Computed values

PBEsol predicts that SnLiSb (F4̄3m) has a volume of 23.4 Å³ per atom.
r2SCAN gives VBe₂N₃ (Pna2₁) a volume of 8.7 Å³ per atom.
PBE predicts that Sc3CdN (Pm-3m) has a volume of 17.9 Å³ per atom.
r2SCAN+rVV10 predicts that TlNaTe (P4/nmm) has a volume of 31.7 Å³ per atom.